Crystal & System & Functional & Remark & Excess energy normalised to surface area, averaged over both sides, taking the crystal and free HF and H₂O at 0 K as zero [J m-2] & Energy with respect to the bulk monoclinic (P21/c) phase and isolated HF and H₂O molecules at 0 K [meV per cation] & Energy change relative to the clean slab per surface charge pair added, with HF uptake and H₂O release (negative if favourable) [eV] \\
\hline
free-standing (111) slab of polar orthorhombic (Pca21) HfO₂ with 5 cation layers & bulk polarization along c, 1×2 supercell, F⁻ bound to the positive termination and F in place of O on the negative one, 1 of each per 90 Å² cell & LDA on r2SCAN+rVV10 geometries & not checked against measurements; includes the effect of the field from its faces' net charge & 1.315 & 417.3 & -3.964 \\